compound; case; method; remark; result
a-SiO2 with a free-OH surface coverage of 1.4 groups/nm²; etch step (*O)3SiF + HF(g) → (*O)2SiF2 + *OH (HF breaking the Si-O back bond), at the Si that starts bonded to F at 1.58, O at 1.62, O at 1.64 and O at 1.66 Å, whose 1.66 Å bond breaks, 1.45 nm² cell; transition-state theory on RPBE//r2SCAN+rVV10; "r2SCAN+rVV10 missed its lab check on barriers; one patch of a glass that a learned potential made; one site of one small amorphous model; the surface is metastable, as it has a lower form"; "log10 reaction rate (s⁻¹ per free site, from gas, 1 Torr, 25 °C) -12.2; log10 reaction rate (s⁻¹ per free site, from gas, 1 Torr, 250 °C) -5.9; log10 reaction rate (s⁻¹ per free site, from gas, 1 Torr, 600 °C) -2.5"
C6H7NO6²⁻ dissolved in water; "singlet, protonated at amine N; ligand, in any protonation state: nitrilotriacetate"; ωB97M-V/SMD//B3LYP-D4 with 12 explicit outer waters; -; average net IAO charge on all outer waters combined -0.70 e